| compound | case | theory | remark | lower limit of the decimal logarithm of the uptake rate on Ru(0001) relative to that on fluorine-treated SiO$_2$ at 150 °C | lower limit of the decimal logarithm of the uptake rate on Ru(0001) relative to that on fluorine-treated SiO$_2$ at 250 °C | lower limit of the decimal logarithm of the uptake rate on Ru(0001) relative to that on fluorine-treated SiO$_2$ at 350 °C | upper estimate of the decadic logarithm of the uptake-rate ratio of Ru(0001) to fluorinated SiO$_2$ at 150 °C | upper estimate of the decadic logarithm of the uptake-rate ratio of Ru(0001) to fluorinated SiO$_2$ at 250 °C | upper estimate of the decadic logarithm of the uptake-rate ratio of Ru(0001) to fluorinated SiO$_2$ at 350 °C |
|---|---|---|---|---|---|---|---|---|---|
| bare Ru(0001) compared with amorphous SiO$_2$ with 4.1 F per nm² | initial uptake of bis(cyclopentadienyl)ruthenium with no inhibitor, precursor pressure of 10 Pa | transition-state theory on rev-vdW-DF2//r2SCAN+rVV10 (no better than guessing on published processes) | this method missed its lab check on sticking probabilities; first steps on ideal surfaces, not a film's selectivity; one patch of a glass that a learned potential made; the limits are for a further step that takes 1 s or no time; the slab has a lower form; this approach missed its lab check on selectivity; uptake on Ru(0001) may be too high | 38.5 | 31.8 | 27.3 | 49.7 | 43.3 | 38.9 |